| Crystal | Space group | System | Theory | Remark | Result |
|---|---|---|---|---|---|
| AlPd2Sr2 | Fdd2, #43 | (111) facet | r²SCAN | - | γ_surf 0.78 J m⁻² |
| SnLa2Sb3 | P-4m2, #115 | (111) facet | r2SCAN+rVV10 | - | γ_surf 0.61 J m⁻² |
| MoS2: monolayer MoS2 with 2 Ni and 1 Re added, and 1 Mo and 1 S removed, structure 61f67a | - | - | PBEsol | - | energy change from the start -0.29 eV |
| Al2In2ZnO7 | R3m, #160 | (11-20) facet | r²SCAN | - | ionisation energy 6.01 eV |
| CeNiSn | Pnma | - | r²SCAN | the magnetic order is undecided | maximum local moment m_max 0.87 μ_B; magnetization 0.00 T; absolute DOS spin polarization at EF 0.0 %; E(lowest non-FM order) − E(FM) -0.8 meV per magnetic atom |
| K2CdI2F2 | I4/mmm | - | rev-vdW-DF2 | - | atomic volume 26.7 Å3/atom |
| VBa2NaO5 | Pnma, #62 | - | r²SCAN | - | ΔEf -2.81 eV atom⁻¹ |
| LaV3Ga2Sb2 | Fmmm | - | a learned potential, on a structure that the potential relaxed and DFT didn't | - | MLIP-relaxed volume (no DFT relaxation) 19.77 Å3/atom; energy of formation ΔEf from a machine-learned interatomic potential at the geometry optimized with that potential rather than DFT -0.382 eV atom⁻¹; machine-learned force field energy above the hull of competing phases (MLFF-optimised geometry, not optimised by DFT) 193 meV per atom |